First-principles data

a tetragonal Co2Ge(001) slab in #129 (5.8 Å film) was studied in SevenNet-l3i5 (machine-learned potential), where its γ_surf equals 1.22 J/m².
a hexagonal LaPdGa(10-10) slab in #189 (12.4 Å film) was studied in DFT (r2SCAN), where its γ_surf equals 1.12 J/m².
Within DFT-PBEsol, a tetragonal Mo2Ni(101) slab in #140 (5.5 Å film) is found to have a γ_surf of 3.06 J/m².
The (110) surface of zircon-type ScAsO4 in I41/amd (7.1 Å film) was studied in DFT (r2SCAN), where its γ_surf equals 0.98 J/m².
Within MACE-MPA-0 (machine-learned potential), a tetragonal YZrZn2(110) slab in #123 (4.8 Å film) is found to have a γ_surf of 1.16 J/m².
an orthorhombic NbRhNi(100) slab in #38 (17.3 Å film) was studied in DFT (LDA) (remark: doubtful: it includes the strain energy of another functional's geometry), where its γ_surf equals 2.74 J/m².
Within SevenNet-0 (machine-learned potential), a monoclinic In5GaP6(100) slab in #5 (6.2 Å film) is found to have a γ_surf of 0.54 J/m².
Within DFT-PBEsol, a tetragonal Fe5Co3PdNi(110) slab in #99 (3.8 Å film) is found to have a γ_surf of 2.45 J/m².
Within DFT-PBEsol, a rhombohedral Cd3Zn2S2Se3(11-20) slab in #160 (8.2 Å film) is found to have a γ_surf of 0.32 J/m².
a tetragonal Ca2AsH(100) slab in #129 (8.7 Å film) was studied in N12, where its γ_surf equals 0.62 J/m².
Within DFT (LDA), a monoclinic Ga4NP2As(010) slab in #8 (7.4 Å film) (remark: doubtful: it includes the strain energy of another functional's geometry) is found to have a γ_surf of 0.80 J/m².
Within DFT-PBEsol, a trigonal FeCo3Pd2(11-20) slab in #156 (7.8 Å film) is found to have a γ_surf of 2.17 J/m².